Simulation summary

At the r2SCAN meta-GGA level, Ta5WCrC5 [Cmmm] shows a shear modulus of 194 GPa and an elastic modulus (E) of 478 GPa.
According to r2SCAN meta-GGA, zircon-type YAsO4 [I41/amd] has a shear modulus of 60 GPa and an elastic modulus (E) of 156 GPa.
According to r2SCAN+rVV10, Au$_{2}$SiS$_{3}$ [P$\bar{1}$, #2] has a shear modulus of 9 GPa and an elastic modulus (E) of 23 GPa.
According to GGA-PBEsol, Pd6InBBi [F-43m] has a shear modulus of 25 GPa and an elastic modulus (E) of 70 GPa.
According to r2SCAN meta-GGA, BaSc31Se32 [P4/mmm] has a shear modulus of 42 GPa and an elastic modulus (E) of 109 GPa.
At the r2SCAN meta-GGA level, SrSnTe2 [P-3m1] shows a shear modulus of 25 GPa and an elastic modulus (E) of 62 GPa.
According to r2SCAN meta-GGA, Be2BPN4 [I-4] has a shear modulus of 238 GPa and an elastic modulus (E) of 553 GPa.
According to r2SCAN+rVV10, CdTe [Pnnm, #58] has a shear modulus of 12 GPa and an elastic modulus (E) of 32 GPa. In experiments on CdTe (F-43m), the shear modulus is 14 GPa (polycrystal, 298 K) and the Young's modulus is 38.4 GPa.
At the r2SCAN meta-GGA level, NaOH·H$_{2}$O [P2$_{1}$/c, #14] shows a shear modulus of 10 GPa and an elastic modulus (E) of 27 GPa.
At the r2SCAN meta-GGA level, Li$_{3}$Ga$_{3}$N$_{4}$ [R3m, #160] shows a shear modulus of 104 GPa and an elastic modulus (E) of 247 GPa.
According to r2SCAN meta-GGA, CrCoB [Pnma] has a shear modulus of 154 GPa and an elastic modulus (E) of 376 GPa.
At the r2SCAN meta-GGA level, KBiO3 [Fd-3m] shows a shear modulus of 55 GPa and an elastic modulus (E) of 138 GPa.
According to r2SCAN meta-GGA, Ru2HfGe [Fm-3m] has a shear modulus of 113 GPa and an elastic modulus (E) of 291 GPa.
According to r2SCAN meta-GGA, CaMgGaTaO$_{6}$ [Pc, #7] has a shear modulus of 95 GPa and an elastic modulus (E) of 242 GPa.
At the r2SCAN meta-GGA level, Ta$_{2}$Ge$_{3}$ [I4/mmm, #139] shows a shear modulus of 37 GPa and an elastic modulus (E) of 103 GPa.
According to r2SCAN meta-GGA, BaAcSiO$_{3}$N [Pnma, #62] has a shear modulus of 43.2 GPa and an elastic modulus (E) of 114 GPa.
According to r2SCAN meta-GGA, TiIr$_{7}$ [Fm$\bar{3}$m, #225] has a shear modulus of 225 GPa and an elastic modulus (E) of 555 GPa.
At the r2SCAN meta-GGA level, ScAl3C3 [P63/mmc] shows a shear modulus of 150 GPa and an elastic modulus (E) of 352 GPa.
At the r2SCAN meta-GGA level, CoGe$_{2}$O$_{6}$ [P4$_{2}$/mnm, #136] shows a shear modulus of 136 GPa and an elastic modulus (E) of 348 GPa.
According to r2SCAN+U, Mg7Fe2O9 [C2] has a shear modulus of 110 GPa and an elastic modulus (E) of 271 GPa.
According to GGA-PBEsol, Ca$_{2}$BiScO$_{6}$ [P2$_{1}$/c, #14] has a shear modulus of 76 GPa and an elastic modulus (E) of 193 GPa.
According to r2SCAN meta-GGA, K2WO4 [C2/m] has a shear modulus of 10 GPa and an elastic modulus (E) of 27 GPa.
According to r2SCAN meta-GGA, Ge$_{3}$Si$_{5}$B$_{20}$ [P1, #1] has a shear modulus of 146 GPa and an elastic modulus (E) of 335 GPa.
According to r2SCAN meta-GGA, CsTa13Nb8Si14N42 [P-6] has a shear modulus of 48 GPa and an elastic modulus (E) of 122 GPa.